compound	symmetry	system	method	result
trigonal ReTiS3Se	P3m1, No. 156	-	r2SCAN+D3(BJ)	lowest optical phonon at the zone centre (negative if imaginary) 32.66 cm⁻¹
tetragonal TiCu4Te4	I-42m, No. 121	under uniaxial strain of +0.75% in the [110] direction	GGA-PBEsol	lowest optical phonon at the zone centre (negative if imaginary) 61.81 cm⁻¹
BaCuGaSn2	I4mm	-	PET-OMat-S (machine-learned potential)	lowest optical phonon at the zone centre (negative if imaginary) 68.34 cm⁻¹
monoclinic Au2ThRb2S4	C2/m, No. 12	-	MACE-MPA-0+D3(BJ) (machine-learned potential)	lowest optical phonon at the zone centre (negative if imaginary) 34.75 cm⁻¹
RbCs5P2	P3m1	-	GGA-PBEsol	lowest optical phonon at the zone centre (negative if imaginary) 23.57 cm⁻¹
V2AlC MAX phase	P63/mmc	+1.5% uniaxial strain along [1-100]	PET-MAD-S 1.6 (machine-learned potential)	lowest optical phonon at the zone centre (negative if imaginary) 106.5 cm⁻¹
AlN	P63/mmc	-	r²SCAN	lowest optical phonon at the zone centre (negative if imaginary) 197.9 cm⁻¹
ZnCdSn2P3As	P1	+2% biaxial strain in the (001) plane	MACE-MPA-0 (machine-learned potential)	lowest optical phonon at the zone centre (negative if imaginary) 60.40 cm⁻¹
cubic GaCo2Zn	Fm-3m, No. 225	-	AM05	lowest optical phonon at the zone centre (negative if imaginary) 222.7 cm⁻¹
orthorhombic Ti2LaKO6	Imm2, No. 44	-	r2SCAN+D3(BJ)	lowest optical phonon at the zone centre (negative if imaginary) -71.71 cm⁻¹; mean electronic relative permittivity 5.915; long-wavelength refractive index (mean over directions) 2.432
La2Ge2Se	R-3m	-	DFT-LDA	lowest optical phonon at the zone centre (negative if imaginary) 95.85 cm⁻¹
Y3Sc5O4	C2	-	GGA-PBEsol	lowest optical phonon at the zone centre (negative if imaginary) 67.02 cm⁻¹
Ti4ZnInN2	P-6m2	-	r²SCAN	lowest optical phonon at the zone centre (negative if imaginary) 78.59 cm⁻¹
hexagonal CuNiLa2Ge2	P-6m2, No. 187	-	GGA-PBEsol	lowest optical phonon at the zone centre (negative if imaginary) 78.34 cm⁻¹; resistivity from phonons at 300 K (in the basal plane) 28.30 μΩ cm; resistivity from phonons at 300 K (along c) 293.0 μΩ cm; electron-phonon coupling constant λ 0.291; electrons' mean free path at 300 K 6.799 nm
In2Si	C2/m	-	PET-OMAD-S (machine-learned potential)	lowest optical phonon at the zone centre (negative if imaginary) 24.89 cm⁻¹
orthorhombic InAu4Sc	Cmmm, No. 65	-	PET-OMat-S (machine-learned potential)	lowest optical phonon at the zone centre (negative if imaginary) 33.17 cm⁻¹